DFT results

At the SevenNet-0 (machine-learned potential) level, LuGa3SiGe3O14 (C2/m) (remark: doubtful: the cell and its end members may not have kept one structure) shows a mixing energy relative to Lu₄SiGe₃O₁₄ and Ga₄SiGe₃O₁₄ in the R3̄m structure of -7.436 meV atom⁻¹.